Simulation summary

Formula, Symmetry, Theory, Formation energy per atom [eV atom⁻¹], experiment
NaCl-type LaO, -, r2SCAN+rVV10, -3.13, -
orthorhombic InBr (indium bromide), Cmcm, optB86b-vdW, -0.70, formation enthalpy = -175.3 kJ/mol (298 K)
tetragonal BaBi2Sb (barium bismuth antimonide), P4_2/mmc, DFT (r2SCAN), -0.33, -
orthorhombic KBi3O4Cl2, Amm2, hybrid DFT (HSE06), -1.35, -
trigonal Pt-Cu-In-Sn compound PtCuInSn, P3m1, DFT-PBEsol, -0.29, -
tetragonal Zr-Zn-In-Al compound ZrZnInAl, P4/mmm, DFT (r2SCAN), -0.43, -
inverse perovskite LiSrF3, -, DFT (r2SCAN), -3.77, -
O3-NaTiS2, R-3m, DFT (r2SCAN), -1.60, -
rhombohedral CdGaSbTe, R3m, r2SCAN+rVV10, -0.32, -
rhombohedral VBe4C3 (vanadium beryllium carbide), R-3m, DFT (r2SCAN), -0.30, -
tetragonal Sc-In compound Sc2In3, P4/m, DFT (LDA), -0.49, -
monoclinic Hg2WO4 (mercury tungsten oxide), P2/c, r2SCAN+rVV10, -1.51, Hg2WO4 (phase not stated): formation enthalpy = -1.42 eV/atom (298 K)
orthorhombic CsZnInCl4 (cesium zinc indium chloride), Pnma, r2SCAN+rVV10, -1.62, -
trigonal Bi2UO6 (bismuth uranium oxide), P-3m1, r2SCAN+D4, -2.26, -
rhombohedral CdCN2, R-3m, r2SCAN+D4, -0.05, -
tetragonal Y2PtN2 (yttrium platinum nitride), I4/mmm, r2SCAN+D4, -1.68, -